First-principles data

compound, symmetry, method, result
AlB2N2P, Cm, PBE+D3(BJ), GH 48.79 GPa; Hill-averaged Young's modulus 121.4 GPa; Poisson's ratio (Voigt–Reuss–Hill average) 0.244
AlGa2In3N6, No. 8, GFN1-xTB (tight binding), GH 37.77 GPa; Hill-averaged Young's modulus 98.69 GPa; maximum phonon frequency at Γ (simulation cell) 494.8 1/cm
Cd4SSeTe2, R3m, DFT-PBEsol, GH 14.50 GPa; Hill-averaged Young's modulus 39.47 GPa; elastic stiffness coefficient c11 70.26 GPa; elastic stiffness coefficient c12 36.94 GPa; elastic stiffness coefficient c13 33.45 GPa; elastic stiffness coefficient c33 76.78 GPa
ordered Ga0.75Al0.25Sb, No. 8, DFT (r2SCAN), GH 33.99 GPa; Hill-averaged Young's modulus 84.31 GPa; Poisson's ratio (Voigt–Reuss–Hill average) 0.240; HV (empirical estimate) 5.133 GPa; longitudinal wave velocity of the polycrystalline aggregate 4.385 km s⁻¹; polycrystalline shear wave velocity 2.565 km s⁻¹